{"compound": "gas-phase reaction Si(NMe2)3(acac) → Si(NMe2)3 + acac", "system": "acac: acetylacetonato", "method": "CCSD(T)//PBE0-D3(BJ)", "remark": "not checked against measurements", "bond strength as the dissociation enthalpy at T = 298 K [kJ/mol]": 427.7}
{"compound": "the gas-phase reaction SbMe2(tBu) → SbMe2 + tBu", "method": "r²SCAN-D4//PBE0-D3(BJ)", "bond strength as the dissociation enthalpy at T = 298 K [kJ/mol]": 184.2}
{"compound": "the gas-phase reaction Te(OSiMe3)2 → Te(OSiMe3) + OSiMe3", "method": "r²SCAN-D4//PBE0-D3(BJ)", "remark": "not checked against measurements", "bond strength as the dissociation enthalpy at T = 298 K [kJ/mol]": 276.6}
{"compound": "gas-phase reaction SnMe3Et → SnMe3 + Et", "method": "ωB97M(2)//PBE0-D3(BJ)", "bond strength as the dissociation enthalpy at T = 298 K [kJ/mol]": 280.0}
{"compound": "gas-phase reaction GaEtCl2 → GaCl2 + Et", "method": "CCSD(T)//PBE0-D3(BJ)", "remark": "not checked against measurements", "bond strength as the dissociation enthalpy at T = 298 K [kJ/mol]": 304.8}
{"compound": "gas-phase reaction Ge(nBu)Cl3 → GeCl3 + nBu", "method": "PBE0-D3(BJ)", "bond strength as the dissociation enthalpy at T = 298 K [kJ/mol]": 309.2, "reaction entropy change at 298 K, 1 bar [J/(mol K)]": 198}
{"compound": "the gas-phase reaction MnCp(CO)2(thf) → MnCp(CO)(thf) + CO", "system": "thf: tetrahydrofuran", "method": "ωB97M-V//PBE0-D3(BJ)", "remark": "this method missed its lab check; unsure, as CCSD(T) disagrees; a ground state's spin is unsure", "bond strength as the dissociation enthalpy at T = 298 K [kJ/mol]": 125.6, "G(products) − G(reactants) at 298 K and 1 bar [kJ/mol]": 61, "G(products) − G(reactants) at 500 K and 1 bar [kJ/mol]": 18, "G(products) − G(reactants) at 700 K and 1 bar [kJ/mol]": -25}
{"compound": "gas-phase reaction Mg(OH)2 → Mg(OH) + OH", "method": "CCSD(T)//PBE0-D3(BJ)", "remark": "not checked against measurements", "bond strength as the dissociation enthalpy at T = 298 K [kJ/mol]": 454.4}